DFT results

Crystal, Space group, Theory, Permittivity at 633 nm (ε1), Permittivity at 633 nm (ε2)
Sb₂S, "P3̄m1, No. 164", r2SCAN+rVV10, 26, 24
Sc₂TlP, "R3̄m, No. 166", r2SCAN meta-GGA, 4.2, 17
YPdAu₂, "Fmmm, No. 69", r2SCAN meta-GGA, -3.9, 15
Hf₂ZnGe₂, "C2/m, No. 12", r2SCAN meta-GGA, 5.4, 22